Computed values

HSE06+D3 run on Ca₂PbCl₆ (P-31m, trigonal), P-31m order with 67% unlike pairs finished: calculated band gap = 5.1 eV
HISS run on Y3FeGa5 (P-62m) finished: calculated band gap = 0.0 eV
r2SCAN+SOC run on Co₄RuNi (P-6m2, hexagonal) finished: calculated band gap = 0.0 eV
LDA run on Co₂HfZr₂S₈ (C2/m, monoclinic), on the lattice of Mn2HfZr2S8 finished: calculated band gap = 0.0 eV
AM05 run on W₄IrRh₃ (Fmm2, orthorhombic) finished: calculated band gap = 0.0 eV
TM run on La₂CuIrAs₂O₂ (P-4m2, tetragonal), -1.5% biaxial strain in the (001) plane finished: calculated band gap = 0.0 eV
HSE06 run on Ta3HfO8 (Pmmm) finished: calculated band gap = 0.0 eV
r2SCAN run on RuCo₃Si₈ (Cmmm, orthorhombic) finished: calculated band gap = 0.0 eV